Simulation summary

formula & system & method & remark & result \\
\hline
AlN(10$\bar{1}$0) (clean surface) & surface Al atom (bonded to 3 N, and to P of the adsorbate; level with the adsorbate-free surface's top heavy atom) beside intact adsorbed PH3, surface coverage 1.08 nm⁻² & HSE06 ΔSCF on r2SCAN+rVV10 geometries & its lab check passed, but had no case like this; its calibration, in a metal, may not carry over & aluminum 2p3/2 ionisation energy referred to the adsorbate-free surface's vacuum level after calibration against a single measured line 77.85 eV \\
FeF(CO)$_{2}$⁻ + CO dissociation channel of gas-phase FeF(CO)$_{3}$⁻ & - & ωB97M-V//ωB97X-D3(BJ) & not checked against measurements; spin-contaminated & reaction energy for dissociation at 0 K 1.13 eV \\
asymmetric 43-degree grain boundary with boundary planes ($\bar{5}$ $\bar{3}$ 4) and (0 $\bar{1}$ 3) in theta-phase CuAl$_{2}$ & - & r2SCAN meta-GGA & not checked against measurements & specific grain boundary energy 0.45 J/m² \\
gaseous IrO(OH)2⁻ & singlet, anion of: dihydroxooxoiridium & B2GP-PLYP-D3(BJ)//ωB97X-D3(BJ) & a ground state's spin is unsure & electronic energy of the triplet state with respect to the singlet state 0.16 eV \\
amorphous mixed oxide of indium, gallium and zinc in the atomic proportions 1:2:1 & O atom (bonded to 2 In, 1 Ga and 1 Zn; 3.25 Å from the defect) at interstitial H (charge -1; as a hydroxyl; nearest metals Ga at 2.5 Å, Ga at 2.6 Å, Ga at 2.6 Å, In at 2.7 Å and Ga at 3.4 Å) & r2SCAN meta-GGA & such values missed their lab check; a learned potential made the glass; metals trap two of the electrons, and in HSE06 such forms are almost never as stable as charge +1; includes a lasting rearrangement of the glass & ¹⁷O QCC (C_Q) -2.02 MHz; quadrupolar asymmetry parameter η$_{Q}$ 0.60 \\
amorphous mixed oxide of indium, gallium and zinc in the atomic proportions 2:1:1 & O atom (bonded to 4 In at 2.13 to 2.29 Å), pristine structure from quench run 3 & r2SCAN with semicore states & such values missed their lab check; a learned potential made the glass & ¹⁷O QCC (C_Q) -2.02 MHz \\
aqueous oxidation of the Si-Si bond of SiF-Si at a corner of a ten-atom cage cut from silicon and capped with H, as on a (111) face (a cluster model of silicon) by HO2⁻ & pathway other than the lowest located, oxidation via two or more elementary steps, 3 additional waters treated explicitly, 1 molar etchant & LC-ωPBE-D3(BJ)/SMD//B3LYP-D4 & this method missed its lab check & Gibbs free energy barrier at 25 °C (largest rise from the reactants or any preceding minimum) 103.9 kJ/mol \\
the gas-phase dissociation OCH2CF3 → CF3CH2 + O & parent molecule: 2,2,2-trifluoroethoxyl radical & ωB97M-V//ωB97X-D3(BJ) & not checked against measurements & bond dissociation energy at 0 K 3.95 eV \\